First-principles data

According to r2SCAN+U, CoPdTeO6 in P-31c (at 600 K) has a median mean free path of heat carriers of 21 nm, a thermal-conductivity-weighted median phonon group velocity of 3.2 km s⁻¹ and a median heat-carrier lifetime of 6.1 ps.

According to r2SCAN meta-GGA, TiCu2 in Cmcm (at 600 K) has a median mean free path of heat carriers of 4.9 nm, a thermal-conductivity-weighted median phonon group velocity of 2.4 km s⁻¹ and a median heat-carrier lifetime of 2.0 ps.

At the r2SCAN meta-GGA level, fluorite cadmium fluoride in Fm-3m (300 K) shows a median mean free path of heat carriers of 3.4 nm, a thermal-conductivity-weighted median phonon group velocity of 2.8 km s⁻¹ and a median heat-carrier lifetime of 1.5 ps.

At the r2SCAN meta-GGA level, Sr2Pd3O8 in R-3m (at 300 K) shows a median mean free path of heat carriers of 72 nm, a thermal-conductivity-weighted median phonon group velocity of 2.9 km s⁻¹ and a median heat-carrier lifetime of 23 ps.